ωB97X-D3(BJ) run on gaseous [(ZnF2)2]⁻, doublet, rearranged, anion of: zinc difluoride dimer finished: distance between the Zn atoms = 2.623 Å, closest Zn-F distance = 1.823 Å